Computed values

## Cs2Na2LiBr5 (space group C2/m)
HSE06 results
formation energy: -1.78 eV/atom

## GaRh3, thin film exposing the (111) face, about 13 Å thick
HSE06 results
calculated band gap: 0.00 eV

## AlGa3La4O12 (space group #2)
PBEsol results
static dielectric constant: 27.7

## silver metaborate (space group #122), (110) face, 4.9 Å film
PBEsol results
calculated band gap: 1.46 eV

## LaPo4Y3 (space group #221)
r2SCAN results
density of states within about 0.4 eV of the Fermi level: 0.713 states/eV per atom

## AgBaCuSb2, thin film exposing the (100) face, about 7 Å thick (on the ordered crystal's own axes)
HISS results
density of states within about 0.2 eV of the Fermi level: 0.335 states/eV per atom

## As2GaIn4Sb3 (space group #44), (100) face, 6.7 Å film
r2SCAN results
electron affinity: 4.42 eV

## ScSnY (space group #129), (101) face, 7.7 Å film
PBEsol results
density of states within about 0.2 eV of the Fermi level: 1.693 states/eV per atom

## Fe2Se2Tl (space group #139)
HSE06 results
calculated band gap: 0.00 eV

## Ca2Ge4NbPt3 (space group #115), neutral V_{Ge} center (site 1 of 3), 30-atom cell, from the pure elements
MACE-MPA-0 (machine-learned potential) results
formation energy: 0.87 eV

## rock-salt CaO (space group Fm-3m), Ge substituting for O, 12.5% Ge
LDA results
remark: doubtful
calculated widest gap near the Fermi level: 0.990 eV
expt.: undoped CaO (Fm-3m): band gap = 6.9 eV (direct, optical)

## CoCr7Mo2Sc2 (space group #4), middle pair
HSEsol results
density of states within about 0.4 eV of the Fermi level: 0.608 states/eV per atom

## CrIr3 (space group #194), (0001) face, 8.5 Å film
r2SCAN results
calculated band gap: 0.00 eV

## Al4Ir2Mn (space group #166), (0001) face, 13.4 Å film
PBEsol+SOC results
density of states within about 0.2 eV of the Fermi level: 0.465 states/eV per atom
largest spin moment on one atom: 3.046 μB
largest orbital moment on one atom, in size: 0.048 μB

## Ga3Pt4SiY2 (space group #21), Pb_{Ga} center (4-fold site), 1 in 9
WC results
density of states within about 0.4 eV of the Fermi level: 0.462 states/eV per atom

## Hf4SnSe10 (space group C2/m), neutral Sn interstitial, 30-atom cell
r²SCAN+D3(BJ) results
largest shift of a host atom: 0.299 Å